DFT results

Calculations on Tl2WO3(TeO3) [P213] with r2SCAN meta-GGA yield a calculated smallest direct gap of 3.42 eV and a calculated band gap with SOC of 3.08 eV.